{"compound": "intermetallic PdPtCuAg", "space_group": "R3m", "method": "DFT (r2SCAN)", "C11 [GPa]": 282, "C12 [GPa]": 134, "C13 [GPa]": 119, "C33 [GPa]": 272, "C44 [GPa]": 39.9, "C14 [GPa]": -8.9}
{"compound": "intermetallic VFePd₆", "space_group": "P4/mmm", "method": "DFT (r2SCAN)", "C11 [GPa]": 251, "C12 [GPa]": 157, "C13 [GPa]": 155, "C33 [GPa]": 243, "C44 [GPa]": 110, "C66 [GPa]": 112}
{"compound": "Sc2GaS4", "space_group": "Fd-3m", "method": "DFT (r2SCAN)", "C11 [GPa]": 121, "C12 [GPa]": 52.9, "C44 [GPa]": 37.3}
{"compound": "Ca3Ag4Zn2", "space_group": "C2/m", "method": "DFT (r2SCAN)", "C44 [GPa]": 17.3, "C55 [GPa]": 18.8, "C66 [GPa]": 19.8, "C15 [GPa]": -5.3, "C25 [GPa]": -10.8, "C35 [GPa]": -9.7}